Calculated properties

Q: What does r²SCAN, of the electrons alone, at long wavelengths give for NdSBr [No. 14]?
A: The n_max − n_min is 0.179 and the index of refraction (n) is 2.237.